Simulation summary

[optB88-vdW//rev-vdW-DF2] Rh(CF₃C(O)CC(CF₃)O)(CO)₂* → Rh(CO)₂* + CF₃C(O)CC(CF₃)O* on Rh(100) (remark: this method puts whole depositions too far uphill): reaction energy (each species adsorbed separately) = -0.47 eV
[rev-vdW-DF2//r2SCAN+rVV10] Si(100)-(2×1), with one F on each dimer atom, etch step (*Si)2(*SiF)SiF + F(g) → (*Si)(*SiF)SiF2 + *Si• (F• breaking the Si-Si back bond; biaxially strained by -2%), 1.14 nm² cell (remark: not checked against measurements; its electronic state is in doubt): reaction energy (from the separated reactants to the product) = -3.98 eV, reaction energy (from the separated reactants to the product, at the best site found) = -3.92 eV
[rev-vdW-DF2] HCOOH* + F* → HCOO* + HF* on Mo(321) (10.8 F/nm² precoverage), 1.11 nm² of surface per periodic cell (remark: not checked against measurements): reaction energy (each species adsorbed separately) = 0.16 eV